Calculated properties

Crystal; Symmetry; System; Functional; Remark; Energy of formation [eV]
Ba2SiS4; P21/m; neutral Li interstitial, 28-atom cell, from the pure elements; WC; doubtful: it includes the strain energy of another functional's geometry; 0.53